Computed values

PBEsol on HSE06 geometries run on HfO2 (space group Pca21), C on O's site next to a vacancy of O, charge +1, spin 1/2, on the O site with 4 Hf at a mean 2.18 Å and the O site with 4 Hf at a mean 2.18 Å, about C1 symmetry, nucleus: Hf with 7 O at 2.02 to 2.25 Å, 4.45 Å from the atom with the most spin (remark: this charge is never the stable one; the electron may be partly the host's own; the isotropic part lacks core polarization) finished: isotropic hyperfine coupling constant of ¹⁷⁷Hf = 21.2 MHz, dipolar ¹⁷⁷Hf hyperfine coupling constant T (A∥ = a_iso + 2T) = 1.92 MHz